{"formula": "Ca2Ru2Zn15", "sg": "R-3m", "xc": "DFT-r2SCAN", "Fermi-level DOS projected onto Ca 3d orbitals (per eV per Ca atom)": 0.48, "Fermi-level DOS projected onto Ru 4d orbitals (per eV per Ru atom)": 1.21, "Fermi-level DOS projected onto Zn 3d orbitals (per eV per Zn atom)": 0.010}
{"formula": "BaAu2Ga2Sn", "sg": "P-3m1", "xc": "DFT-r2SCAN", "Fermi-level DOS projected onto Ba 5d orbitals (per eV per Ba atom)": 0.51, "Fermi-level DOS projected onto Au 5d orbitals (per eV per Au atom)": 0.094, "Fermi-level DOS projected onto Ga 4s orbitals (per eV per Ga atom)": 0.047, "Fermi-level DOS projected onto Ga 4p orbitals (per eV per Ga atom)": 0.42, "Fermi-level DOS projected onto Sn 5s orbitals (per eV per Sn atom)": 0.093, "Fermi-level DOS projected onto Sn 5p orbitals (per eV per Sn atom)": 0.40}
{"formula": "Ba4RhO6", "sg": "I4/mmm", "xc": "DFT-r2SCAN", "Fermi-level DOS projected onto Ba 5d orbitals (per eV per Ba atom)": 0.026, "Fermi-level DOS projected onto Rh 4d orbitals (per eV per Rh atom)": 1.41, "Fermi-level DOS projected onto O 2p orbitals (per eV per O atom)": 0.18}
{"formula": "La2PtCu3As4", "sg": "P-4m2", "xc": "DFT-r2SCAN", "Fermi-level DOS projected onto La 5d orbitals (per eV per La atom)": 0.23, "Fermi-level DOS projected onto La 4f orbitals (per eV per La atom)": 0.10, "Fermi-level DOS projected onto Pt 5d orbitals (per eV per Pt atom)": 0.27, "Fermi-level DOS projected onto Cu 3d orbitals (per eV per Cu atom)": 0.12, "Fermi-level DOS projected onto As 4s orbitals (per eV per As atom)": 0.025, "Fermi-level DOS projected onto As 4p orbitals (per eV per As atom)": 0.34}
{"formula": "SrCu3P2", "sg": "C2/m", "xc": "DFT-r2SCAN", "Fermi-level DOS projected onto Sr 4d orbitals (per eV per Sr atom)": 0.13, "Fermi-level DOS projected onto Cu 3d orbitals (per eV per Cu atom)": 0.10, "Fermi-level DOS projected onto P 3p orbitals (per eV per P atom)": 0.29}
{"formula": "La2WMoC3", "sg": "Cm", "xc": "DFT-r2SCAN", "Fermi-level DOS projected onto La 5d orbitals (per eV per La atom)": 0.27, "Fermi-level DOS projected onto La 4f orbitals (per eV per La atom)": 0.071, "Fermi-level DOS projected onto W 5d orbitals (per eV per W atom)": 0.44, "Fermi-level DOS projected onto Mo 4d orbitals (per eV per Mo atom)": 0.57, "Fermi-level DOS projected onto C 2p orbitals (per eV per C atom)": 0.11}
{"formula": "MgGa6Sn", "sg": "Amm2", "xc": "DFT-r2SCAN", "Fermi-level DOS projected onto Ga 4s orbitals (per eV per Ga atom)": 0.094, "Fermi-level DOS projected onto Ga 4p orbitals (per eV per Ga atom)": 0.29, "Fermi-level DOS projected onto Sn 5s orbitals (per eV per Sn atom)": 0.086, "Fermi-level DOS projected onto Sn 5p orbitals (per eV per Sn atom)": 0.35}
{"formula": "Ni2PdSe6", "sg": "C2/m", "xc": "r2SCAN+rVV10", "Fermi-level DOS projected onto Ni 3d orbitals (per eV per Ni atom)": 0.54, "Fermi-level DOS projected onto Pd 4d orbitals (per eV per Pd atom)": 0.24, "Fermi-level DOS projected onto Se 4p orbitals (per eV per Se atom)": 0.37}
{"formula": "ordered Nb7W0.5Mo0.5", "sg": "Cmmm", "xc": "DFT-r2SCAN", "Fermi-level DOS projected onto Nb 4d orbitals (per eV per Nb atom)": 1.07, "Fermi-level DOS projected onto W 5d orbitals (per eV per W atom)": 0.81, "Fermi-level DOS projected onto Mo 4d orbitals (per eV per Mo atom)": 0.79}
{"formula": "SrCu4Al4", "sg": "I4/m", "xc": "DFT-r2SCAN", "Fermi-level DOS projected onto Sr 4d orbitals (per eV per Sr atom)": 0.31, "Fermi-level DOS projected onto Cu 3d orbitals (per eV per Cu atom)": 0.034, "Fermi-level DOS projected onto Al 3p orbitals (per eV per Al atom)": 0.17}
{"formula": "Ti3SnO", "sg": "Pm-3m", "xc": "DFT-r2SCAN", "Fermi-level DOS projected onto Ti 3d orbitals (per eV per Ti atom)": 1.05, "Fermi-level DOS projected onto Sn 5s orbitals (per eV per Sn atom)": 0.013, "Fermi-level DOS projected onto Sn 5p orbitals (per eV per Sn atom)": 0.16, "Fermi-level DOS projected onto O 2p orbitals (per eV per O atom)": 0.088}
{"formula": "LaYRu2Si4", "sg": "Pm", "xc": "DFT-r2SCAN", "Fermi-level DOS projected onto La 5d orbitals (per eV per La atom)": 0.54, "Fermi-level DOS projected onto La 4f orbitals (per eV per La atom)": 0.084, "Fermi-level DOS projected onto Y 4d orbitals (per eV per Y atom)": 0.55, "Fermi-level DOS projected onto Ru 4d orbitals (per eV per Ru atom)": 0.45, "Fermi-level DOS projected onto Si 3p orbitals (per eV per Si atom)": 0.22}